GGA-PBEsol run on Ge10SnSi3C2 (space group Cm) finished: average DOS within approximately ±0.4 eV of the Fermi level = 0.158 states/eV per atom, ΔE_mix vs. Cmm2 Ge5Si2C and Cmm2 Ge5Sn2C = 14.03 meV per atom